r2SCAN+U run on Mn4O8H3 (P1, triclinic) finished: density = 4.55 g/cm³, energy above competing phases = 27 meV/atom
GGA-PBEsol run on MnFe4N5 (I-4m2) finished: density = 6.33 g/cm³, energy above competing phases = 3 meV/atom, states at Fermi level = 0.75 per eV per atom
r²SCAN run on Al2ZnSi2 (Pmm2, orthorhombic) finished: density = 3.36 g/cm³, energy above competing phases = 33 meV/atom, cohesive energy = 3.57 eV/atom, states at Fermi level = 0.20 per eV per atom
r²SCAN run on AlSr2S3 (Pmc21, orthorhombic) finished: density = 3.16 g/cm³, energy above competing phases = 212 meV/atom, cohesive energy = 4.49 eV/atom
r2SCAN+rVV10 run on Nb2VS4 (Pbcn) finished: density = 5.09 g/cm³, energy above competing phases = -5 meV/atom, cohesive energy = 5.79 eV/atom
r2SCAN+rVV10 run on BiCdNa (P4/nmm, tetragonal) finished: density = 6.73 g/cm³, energy above competing phases = 12 meV/atom, cohesive energy = 1.99 eV/atom, states at Fermi level = 0.00 per eV per atom
r²SCAN run on Ag3Co3Y (Cmcm, orthorhombic) finished: density = 8.63 g/cm³, energy above competing phases = 55 meV/atom, cohesive energy = 3.94 eV/atom
r²SCAN run on ZrAl2O5 (Cmcm, orthorhombic) finished: density = 4.91 g/cm³, energy above competing phases = 213 meV/atom, cohesive energy = 6.64 eV/atom
r²SCAN run on TlK3P2 (Ibam, orthorhombic) finished: density = 3.29 g/cm³, energy above competing phases = 81 meV/atom, cohesive energy = 2.28 eV/atom
r2SCAN+U run on Cr4Li3O8 (P1, triclinic) finished: density = 4.27 g/cm³, energy above competing phases = 44 meV/atom
r²SCAN run on Ga2PtCaO5 (P21/m, monoclinic) finished: density = 7.40 g/cm³, energy above competing phases = 153 meV/atom, cohesive energy = 4.96 eV/atom
r²SCAN run on NiKO2 (C2/m, monoclinic) finished: density = 4.61 g/cm³, energy above competing phases = 102 meV/atom, cohesive energy = 4.05 eV/atom
r²SCAN run on Cr4B (Cmcm) finished: density = 6.63 g/cm³, energy above competing phases = 41 meV/atom, cohesive energy = 4.16 eV/atom, states at Fermi level = 0.34 per eV per atom [experimental value: Cr4B (orthorhombic, Fddd): density = 6.28 g/cm³]
r²SCAN run on ZrCu3O4 (P-1, triclinic) finished: density = 6.52 g/cm³, energy above competing phases = 67 meV/atom, cohesive energy = 5.31 eV/atom, states at Fermi level = 0.07 per eV per atom
r2SCAN+rVV10 run on SnNbO3 (P21/c) finished: density = 5.74 g/cm³, energy above competing phases = 41 meV/atom, cohesive energy = 6.09 eV/atom, states at Fermi level = 0.05 per eV per atom
r2SCAN+rVV10 run on Ga2KSbSe2 (P-4m2, tetragonal) finished: density = 4.66 g/cm³, energy above competing phases = 101 meV/atom, cohesive energy = 3.25 eV/atom